MgZnSiGeO6 [R3], +3% biaxial strain in the (0001) plane, other dimensions held | PBE | mean NN distance 1.897 Å | smallest first-neighbour distance of germanium 1.916 Å | first-shell Ge bond distance (max.) 2.004 Å
WRuIrCo [Pmmm], uniaxial ε_[100] = +1.5%, ε⊥ = 0 | PBEsol | mean NN distance 2.652 Å | smallest first-neighbour distance of iridium 2.652 Å | first-shell Ir bond distance (max.) 2.681 Å
ZrMoN2 [P-3m1], with the lattice vectors of TiMoN2 | PBEsol | mean NN distance 2.119 Å | average nearest-neighbor distance at the 6-coordinate Zr site 2.189 Å
SnHgSeTe, two-dimensional (2D) nanosheet | PBE | mean NN distance 2.725 Å | thickness excluding van der Waals radii 2.942 Å | cell length a 4.434 Å | b lattice parameter 5.163 Å | average nearest-neighbor distance at the 3-coordinate Hg site 2.709 Å
TaNbO5 [Pmm2], [100], [001] shear strain component = +2.25% | r²SCAN | mean NN distance 1.878 Å | smallest first-neighbour distance of tantalum 1.848 Å | first-shell Ta bond distance (max.) 2.198 Å
4H-GaSe, under biaxial strain of +2.4% in the (0001) plane, other dimensions fixed | PBE+D3(BJ) | mean NN distance 2.478 Å | smallest first-neighbour distance of selenium 2.503 Å | first-shell Se bond distance (max.) 2.504 Å
NbOTe [Cmmm], with the lattice vectors of NbOSe | PBE | mean NN distance 2.236 Å | average nearest-neighbor distance at the 3-coordinate Te site 2.589 Å
Ta5WC6 [Cmmm], uniaxial ε_[001] = -1.5%, ε⊥ = 0 | PBE | mean NN distance 2.195 Å | smallest first-neighbour distance of tungsten 2.195 Å | first-shell W bond distance (max.) 2.236 Å
CdP2O6 [C2/c], with the lattice vectors of ZnP2O6 | PBE | mean NN distance 1.591 Å | average nearest-neighbor distance at the 4-coordinate Cd site 2.192 Å
NiAl [Pm-3m], with the lattice vectors of PdAl | r²SCAN | mean NN distance 2.643 Å | average nearest-neighbor distance at the 8-coordinate Ni site 2.643 Å
Sn3SO6, sheet, on the lattice of Pb3SO6 | PBEsol | mean NN distance 1.863 Å | thickness excluding van der Waals radii 6.150 Å | Sn-site bond distance averaged over the first neighbor shell 2.424 Å
ordered W0.75Mo0.25SSe [Cm], under biaxial strain of +1.6% in the (100) plane, other dimensions fixed | PBE+D3(BJ) | mean NN distance 2.456 Å | smallest first-neighbour distance of sulfur 2.406 Å | first-shell S bond distance (max.) 2.419 Å